Calculated properties

Within B3LYP-D4/C-PCM with 12 explicit outer waters, [SiO<sub>2</sub>(C<sub>2</sub>H<sub>5</sub>O<sub>2</sub>)(OH)]²⁻ dissolved in water (tetrahedral, singlet, ligand bound by 1 alcohol O, protonated at alcohol O; ligand, in any protonation state: ethylene glycol) is found to have a mean bond length from Si to the ligand's alcohol O of 1.694 Å, a mean bond length from Si to oxo of 1.605 Å, a mean bond length from Si to hydroxide of 1.665 Å, a number of hydrogen bonds donated to the outer waters of 1 and a number of hydrogen bonds accepted from the outer waters of 9.
aqueous [Si(C2H2O3)(OH)3]⁻ (trigonal bipyramidal, singlet, ligand bound by 1 alcohol O and 1 carboxyl O; ligand, in any protonation state: glycolate) was studied in B3LYP-D4/C-PCM with 12 explicit outer waters, where its mean bond length from Si to the ligand's alcohol O equals 1.702 Å, its mean bond length from Si to the ligand's carboxyl O equals 1.915 Å, its mean bond length from Si to hydroxide equals 1.681 Å, its number of hydrogen bonds donated to the outer waters equals 3 and its number of hydrogen bonds accepted from the outer waters equals 6.